Simulation summary

Q: What does HISS give for a Sn atom occupying a Mg lattice site (site 1 of 3) in intermetallic Ca6Mg5Al in C2/m (1/10 substitution)?
A: The N(E) within ~0.4 eV of E_F is 0.523 states/eV per atom.

Task: estimate the DFT-r2SCAN result for a Mn atom occupying a Cr lattice site in A-site-ordered perovskite YCr4Cu3O12 (1/8 substitution) (remark: doubtful).
Answer: lattice constant a 7.260 Å, mean dopant–neighbour distance over the 6 closest atoms 1.906 Å and relative change in mean atomic volume 0.645 %

Q: What does DFT-r2SCAN give for the (100) surface of ScPd4Au3 in I4/mmm (6.1 Å film)?
A: The surface energy per unit area is 1.48 J/m^2.

Q: What does PBEsol+D3 give for a (1 1 0) slab of lanthanum gold sulfide (La3AuS6) in P-1 (10.7 Å thick) (remark: doubtful: it includes the strain energy of another functional's geometry)?
A: The surface energy per unit area is 0.84 J/m^2.

Q: What does optPBE-vdW give for KAuSe in Cmcm?
A: The calculated direct band gap is 2.036 eV.

Q: What does DFT-PBEsol give for a (11-20) slab of intermetallic YNi2In in R-3m (4.4 Å thick)?
A: The calculated E_g is 0.00 eV.

Task: estimate the optPBE-vdW result for a neutral vacancy on the Ge sublattice in manganese germanide (Mn3Ge) in I4/mmm (simulation box of 32 atoms).
Answer: N(E) within ~0.4 eV of E_F 0.852 states/eV per atom, spin polarization near E_F -38.79 %, total magnetic moment per cell 10.29 Bohr magnetons and largest single-site spin moment (m_max) 2.674 Bohr magnetons

Task: estimate the DFT-r2SCAN result for a neutral vacancy on the O sublattice (next to 1 Al and 3 Ga) in copper gallium aluminum oxide (CuGa4AlO8) in F-43m (simulation box of 28 atoms).
Answer: N(E) within ~0.4 eV of E_F 0.201 states/eV per atom

Q: What does DFT-HSE06 give for the neutral Al self-interstitial in intermetallic LaIrAl6 in P4/mmm (32-atom cell, μ_i = μ_i(pure element)) (remark: doubtful: it includes the strain energy of another functional's geometry)?
A: The formation energy is 0.57 eV.

Q: What does DFT-PBEsol give for a (11-20) slab of intermetallic IrRhCoCu in P3m1 (5.3 Å thick)?
A: The average nearest-neighbour interatomic distance is 2.446 Å, the film thickness t from the outermost nuclear positions is 3.909 Å and the minimum distance between any two atoms is 2.392 Å.

Q: What does PET-OMat-S (machine-learned potential) give for the (110) surface of Co2Ni in I4/mmm (8.6 Å film)?
A: The surface energy per unit area is 2.53 J/m^2.

Q: What does DFT-r2SCAN give for a (0001) slab of intermetallic Pt7Au2 in P-31m (13.7 Å thick)?
A: The surface energy per unit area is 1.57 J/m^2.